Simulation summary

- MoRu2Si (P4/mmm): HSE06 hybrid DFT density of states within about 0.4 eV of the Fermi level 0.419 states/eV per atom
- palladium copper silver oxide (Pd3CuAg2O6) (P2/m), fixed Pd3Ag2AuO6 cell: DFT-LDA density of states within about 0.4 eV of the Fermi level 0.452 states/eV per atom
- Sc-Mo-Al-Ga compound Sc2MoAl2Ga (C2/m): SCAN density of states within about 0.4 eV of the Fermi level 0.668 states/eV per atom
- SrMgPdSnGe (C2221): r2SCAN+rVV10 density of states within about 0.4 eV of the Fermi level 0.382 states/eV per atom, energy of mixing from SrMgPdGe2 and SrMgPdSn2 in the I-4m2 structure 4.839 meV/atom
- Ba-Cd-In compound Ba2CdIn (Immm): DFT (PBEsol) density of states within about 0.4 eV of the Fermi level 0.736 states/eV per atom
- scandium niobium silicide (ScNbSi) (P4/nmm): r2SCAN-L density of states within about 0.4 eV of the Fermi level 0.762 states/eV per atom
- PtPd2Al (Fmmm): vdW-DF-cx density of states within about 0.4 eV of the Fermi level 0.585 states/eV per atom
- SnGeSi8C2 (Cm): r2SCAN-L density of states within about 0.4 eV of the Fermi level 0.149 states/eV per atom
- Y-Ag-Au-In compound Y2Ag3AuIn2 (P-4m2): r2SCAN meta-GGA density of states within about 0.4 eV of the Fermi level 0.347 states/eV per atom, highest zone-centre vibration of the computed cell 171.7 cm⁻¹, energy of mixing from YAg2In and YAu2In in the Fm-3m structure -6.540 meV/atom
- In5GaN2Bi4 (C2): r2SCAN+SOC (remark: doubtful) density of states within about 0.4 eV of the Fermi level 0.379 states/eV per atom
- Ta-Mo-Nb-W compound TaMoNb4W6 (I4/mmm): DFT (PBEsol) density of states within about 0.4 eV of the Fermi level 0.573 states/eV per atom, shear modulus (Hill average) 104.2 GPa, Young's modulus (Hill average) 276.0 GPa, highest zone-centre vibration of the computed cell 258.4 cm⁻¹, energy of mixing from TaNb2W3 and MoNb2W3 in the P4/mmm structure -0.825 meV/atom, Poisson's ratio (Hill average) 0.324
- calcium cadmium copper oxide (CaCdCu4O6) (Pmm2), +3% (100) biaxial strain, out-of-plane dimension fixed: HSE12s density of states within about 0.4 eV of the Fermi level 0.216 states/eV per atom, energy relative to the unstrained cell 10.38 meV/atom, mean in-plane stress, positive in tension 4.460 GPa